Simulation summary

bare, unpassivated amorphous InGaZnO4, surface Zn atom (bonded to 3 O, and to F of the adsorbate; 1.6 Å below the adsorbate-free surface's top heavy atom; one of 2 alike) beside reacted ClF3 (split into ClF2 (on In and O) and F (on Zn)), areal coverage of 0.86 per square nanometer by r²SCAN ΔSCF on r²SCAN+rVV10 geometries (remark: its lab check passed, but had no case like this; one small patch, and a learned potential made the glass; other products may be lower) => core-level Zn 2p3/2 binding-energy shift (relative to the substrate's own line) 0.23 eV, initial-state part of the Zn 2p3/2 shift (relative to the substrate's own line) -0.17 eV, final-state (screening) part of the Zn 2p3/2 shift (relative to the substrate's own line) 0.40 eV
amorphous SiO2 with 4.1 OH/nm², reaction O-H* + O-AlCl2* → (O)2AlCl* + HCl (later ligand exchange; following O-H* + AlCl3 → O-AlCl2* + HCl; the grafted Al is bonded to one O and one OH of the surface), in-plane supercell area 1.45 nm² by r²SCAN+rVV10 (remark: one patch of a glass that a learned potential made) => zero-point correction to the activation barrier -0.09 eV